Calculated properties

monoclinic HfO₂, vacancy-vacancy pair (Va_O–Va_O), charge 0, on the O site with 4 Hf at 2.14 to 2.25 Å | DFT (r2SCAN) (remark: such values missed their lab check, which had only other elements; the frozen core may make Hf's shifts 10 to 20% too large) | initial-state Hf 4f binding-energy shift from the perfect crystal (mean over 2 atoms 1.7 Å from the defect's centre) -0.41 eV | initial-state Hf 4f binding-energy shift from the perfect crystal (mean over 2 atoms 2.9 Å from the defect's centre) -0.31 eV | initial-state Hf 4f binding-energy shift from the perfect crystal (mean over 2 atoms 3.3 Å from the defect's centre) -0.10 eV